DFT results

Q: What does r²SCAN+rVV10 give for Ni5InP [P4/mmm]?
A: The energy of formation is -0.34 eV per atom.

Q: What does vdW-DF-C09 give for AuMn4Ta [#216] (remark: doubtful: it includes the strain energy of another functional's geometry)?
A: The energy of formation is -0.05 eV per atom.

Q: What does r²SCAN+SOC give for Pd2AgCu3 [I4/mmm] (I4/mmm order with 56% unlike pairs) (remark: doubtful: it includes the strain energy of another functional's geometry)?
A: The energy of formation is -0.08 eV per atom.

Q: What does RPA@r²SCAN give for B3Ru2 [#194]?
A: The energy of formation is -0.31 eV per atom.